| Formula | Space group | Method | Remark | Result |
|---|---|---|---|---|
| VPtSe4 | C2/m | rev-vdW-DF2 | - | volume 20.8 Å³/atom |
| Cd3LaZr2 | P4/mmm | BEEF-vdW | without LO-TO splitting | highest zone-center phonon frequency 158 cm-1 |